Simulation summary

formula & symmetry & theory & remark & alloy formation enthalpy from the P$\bar{3}$m1 parent compounds Fr$_3$HF$_2$ and Cs$_3$HF$_2$ [meV per atom] \\
\hline
FrCs$_5$H$_2$F$_4$ & C2/m, #12 & r²SCAN+D3(BJ)-ATM & doubtful: it includes the strain energy of another functional's geometry & 1.188 \\